First-principles data

Calculations on a neutral vanadium-site vacancy in Ti3VN4 in Pm-3m (in the vanadium-rich limit) with DFT (r2SCAN) yield a formation energy of 1.82 eV. Calculations on a neutral S-site vacancy in NbS4 in C2/c (8f site at (0.23, 0.31, 0.76), S-rich conditions) with r2SCAN+rVV10 yield a formation energy of 0.94 eV. Calculations on a neutral Mo-site vacancy in Mo9Se11 in Cmcm (8g site at (0.19, 0.38, 0.25), under Mo-rich conditions) with DFT (r2SCAN) yield a formation energy of 2.06 eV. Calculations on a neutral N-site vacancy in Ca7Ge2NbN9 in P2_1/m (2e site (0.23, 0.25, 0.74), under N-rich conditions) with DFT (r2SCAN) yield a formation energy of 2.04 eV. Calculations on a neutral Ga-site vacancy in alpha-GaGeTe (in the gallium-rich limit) with r2SCAN+rVV10 yield a formation energy of 1.81 eV. With DFT (r2SCAN), we obtain for a neutral Mg-site vacancy in Mg9Si5 in P6_3/m (6h site at (0.35, 0.07, 0.25), Mg-rich conditions) a formation energy of 0.97 eV. With DFT (r2SCAN), we obtain for a neutral Cs-site vacancy in CsBC3ClF9 in P2_13 (in the cesium-rich limit) a formation energy of 6.67 eV. With r2SCAN+U, we obtain for a neutral La-site vacancy in LaNiO3 in R-3c (in the lanthanum-rich limit) a formation energy of 12.42 eV.